First-principles data

## O-vacancy defect near the SiO$_{2}$/Si$_{0.25}$Ge$_{0.75}$(001) interface, Si$_{0.25}$Ge$_{0.75}$ strain-free, 1.5 Å deep in the a-SiO$_{2}$ layer measured from interface 1, bonded to 2 Si
HSE results
remark: one site in one model; shallow levels aren't counted
charge state stable throughout the band gap of Si$_{0.25}$Ge$_{0.75}$: 0.00 e